With r2SCAN, we obtain for Mg4In2N (I4_1/amd) a ρ of 4.45 g/cc, a formation energy with respect to competing phases of 14 meV/atom, a cohesive energy of 2.75 eV atom⁻¹ and a DOS(EF) of 0.13 per eV per atom.
Calculations on Rb3Se2S (P-62m) with r2SCAN yield a net spin moment of 0.00 μB per atom.
Calculations on LiInGe2O6 (C2/c) with HSE06 yield a computed direct band gap of 4.64 eV.
With Boltzmann equation in r2SCAN, with Zn's mass set to 9, we obtain for ZnBeO2 (I-42d) (temperature: 300, grain: 20, mass of: Zn, mass: 9.0) a mean LTC at 300 K and 20 nm grain size from BTE calculations with the r2SCAN meta-GGA after changing one element's atomic mass of 19.09 W/m·K.
With r2SCAN, we obtain for MgZn2S3 (Cmc21) an atomic volume of 20.6 Å3/atom.
With r2SCAN, we obtain for AlB2-type ScB2 (P6/mmm) a second-highest principal plasma energy divided by the highest of 1, a luminous transmittance in daylight (10 nm film) of 37 %, a −ε1/ε2 at 633 nm of 0.00, a reflectivity at 633 nm of 34 % and a reflectance difference between polarizations at 633 nm of 6 points.
With HSE06, without spin-orbit coupling, we obtain for chalcopyrite-type CuPN2 a computed photodiode Eg of 3.29 eV.
With r2SCAN, we obtain for Nb2MoOs (F-43m) a compression modulus of 258 GPa.